{"compound": "bilayer of MoSSe (Se-Mo-S from the bottom) on WSe2 with its upper layer shifted 5/12 of the cell's long diagonal from AbA AcA stacking", "system": "sites lettered from the bottom, anions in capitals, strained to a common lattice, AbA BaB is at 1/3", "method": "r2SCAN+rVV10", "remark": "not checked against measurements", "relative stacking energy (AbA BaB set to zero) [meV per unit cell]": 10.50, "van der Waals gap (distance between facing atomic planes) [Å]": 3.339, "electrostatic potential jump from the vacuum below to the vacuum above [mV]": -759.7}
{"compound": "bilayer of WSSe (Se-W-S from the bottom) on MoSSe (S-Mo-Se from the bottom) midway between AbA BaB and AbA CbC stacking", "system": "registry given bottom first, anions in caps, strained to a shared lattice constant a", "method": "optB86b-vdW", "remark": "not checked against measurements; sensitive to the choice of valence shells", "relative stacking energy (AbA BaB set to zero) [meV per unit cell]": 26.09, "van der Waals gap (distance between facing atomic planes) [Å]": 3.374}
{"compound": "bilayer of MoSSe (S-Mo-Se from the bottom) on MoSSe (Se-Mo-S from the bottom) in AbA AcA stacking", "system": "stacking listed bottom to top, anions in uppercase", "method": "optB86b-vdW", "remark": "not checked against measurements; sensitive to the choice of valence shells", "relative stacking energy (AbA BaB set to zero) [meV per unit cell]": 69.44, "van der Waals gap (distance between facing atomic planes) [Å]": 3.596}
{"compound": "an antiparallel bilayer of WSe2 in AbA CbC stacking", "system": "sites lettered from the bottom, anions in capitals", "method": "rev-vdW-DF2", "remark": "not checked against measurements; sensitive to the choice of valence shells", "relative stacking energy (AbA BaB set to zero) [meV per unit cell]": 26.51, "van der Waals gap (distance between facing atomic planes) [Å]": 3.292}
{"compound": "bilayer of H-MoSTe (S-Mo-Te from the bottom) on MoSe2 with its upper layer shifted 1/6 of the cell's long diagonal from AbA AcA stacking", "system": "sites lettered from the bottom, anions in capitals, strained to a common lattice, AbA BaB is at 1/3", "method": "r2SCAN+rVV10", "remark": "not checked against measurements", "relative stacking energy (AbA BaB set to zero) [meV per unit cell]": 46.41, "van der Waals gap (distance between facing atomic planes) [Å]": 3.483, "electrostatic potential jump from the vacuum below to the vacuum above [mV]": 1451.5}
{"compound": "a bilayer of WSSe (S-W-Se from the bottom) on WSe2 midway between AbA BaB and AbA CbC stacking", "system": "sites lettered from the bottom, anions in capitals, strained to a common lattice", "method": "optB86b-vdW", "remark": "not checked against measurements; sensitive to the choice of valence shells", "relative stacking energy (AbA BaB set to zero) [meV per unit cell]": 22.19, "van der Waals gap (distance between facing atomic planes) [Å]": 3.255}
{"compound": "bilayer of MoSSe (Se-Mo-S from the bottom) on MoSe2 midway between AbA BaB and AbA CbC stacking", "system": "registry given bottom first, anions in caps, strained to a shared lattice constant a", "method": "HSE06-D3(BJ) on r2SCAN+rVV10 geometries", "remark": "not checked against measurements; sensitive to the layer spacing, which this method didn't relax", "relative stacking energy (AbA BaB set to zero) [meV per unit cell]": 39.76}
{"compound": "a bilayer of H-WSTe (Te-W-S from the bottom) on MoSe2 in AbA AcA stacking", "system": "sites lettered from the bottom, anions in capitals, strained to a common lattice", "method": "DFT-LDA", "remark": "not checked against measurements", "relative stacking energy (AbA BaB set to zero) [meV per unit cell]": 86.48, "van der Waals gap (distance between facing atomic planes) [Å]": 3.913, "electrostatic potential jump from the vacuum below to the vacuum above [mV]": -1273.9}
{"compound": "antiparallel bilayer of MoS2 midway between AbA BaB and AbA CbC stacking", "system": "stacking listed bottom to top, anions in uppercase", "method": "RPA@PBEsol on r2SCAN+rVV10 geometries", "remark": "not checked against measurements; sensitive to the layer spacing, which this method didn't relax", "relative stacking energy (AbA BaB set to zero) [meV per unit cell]": 18.56}
{"compound": "bilayer of WSSe (S-W-Se from the bottom) on WSSe (Se-W-S from the bottom) with its upper layer shifted 1/6 of the cell's long diagonal from AbA AcA stacking", "system": "sites lettered from the bottom, anions in capitals, AbA BaB is at 1/3", "method": "r2SCAN+rVV10", "remark": "not checked against measurements", "relative stacking energy (AbA BaB set to zero) [meV per unit cell]": 44.10, "van der Waals gap (distance between facing atomic planes) [Å]": 3.440}
{"compound": "bilayer of H-WSTe (Te-W-S from the bottom) on WSe2 midway between AbA BaB and AbA CbC stacking", "system": "registry given bottom first, anions in caps, strained to a shared lattice constant a", "method": "rev-vdW-DF2 in Quantum ESPRESSO on VASP's geometries", "remark": "not checked against measurements; sensitive to the choice of valence shells", "relative stacking energy (AbA BaB set to zero) [meV per unit cell]": 29.21}
{"compound": "an antiparallel bilayer of H-WTe2 on H-MoTe2 in AbA AcA stacking", "system": "sites lettered from the bottom, anions in capitals, strained to a common lattice", "method": "DFT-LDA", "remark": "not checked against measurements", "relative stacking energy (AbA BaB set to zero) [meV per unit cell]": 105.49, "van der Waals gap (distance between facing atomic planes) [Å]": 4.150, "electrostatic potential jump from the vacuum below to the vacuum above [mV]": 19.0}
{"compound": "an antiparallel bilayer of MoSe2 midway between AbA BaB and AbA CbC stacking", "system": "sites lettered from the bottom, anions in capitals", "method": "r2SCAN+rVV10", "remark": "not checked against measurements", "relative stacking energy (AbA BaB set to zero) [meV per unit cell]": 22.59, "van der Waals gap (distance between facing atomic planes) [Å]": 3.392}
{"compound": "WSe2–MoSe2 bilayer stacked AbA–CbC with the upper MoSe2 layer rotated in plane by 180°", "system": "registry given bottom first, anions in caps, strained to a shared lattice constant a", "method": "optB86b-vdW", "remark": "not checked against measurements; sensitive to the choice of valence shells", "relative stacking energy (AbA BaB set to zero) [meV per unit cell]": 23.71, "van der Waals gap (distance between facing atomic planes) [Å]": 3.287}
{"compound": "antiparallel bilayer of H-MoTe2 with its upper layer shifted 7/12 of the cell's long diagonal from AbA AcA stacking", "system": "sites lettered from the bottom, anions in capitals, AbA BaB is at 1/3", "method": "r2SCAN+rVV10", "remark": "not checked against measurements", "relative stacking energy (AbA BaB set to zero) [meV per unit cell]": 39.26, "van der Waals gap (distance between facing atomic planes) [Å]": 3.745}
{"compound": "MoS2–WS2 bilayer stacked AbA–CbC with the upper WS2 layer rotated in plane by 180°", "system": "registry given bottom first, anions in caps, strained to a shared lattice constant a", "method": "r2SCAN+rVV10", "remark": "not checked against measurements", "relative stacking energy (AbA BaB set to zero) [meV per unit cell]": 16.26, "van der Waals gap (distance between facing atomic planes) [Å]": 3.194, "electrostatic potential jump from the vacuum below to the vacuum above [mV]": 29.5, "interlayer shear mode frequency in the rigid-layer approximation [cm-1]": 14.6, "rigid-layer breathing mode frequency [cm-1]": 30.4, "transferred electron density Δn (bottom layer → top layer) [×10¹² cm⁻²]": -0.86}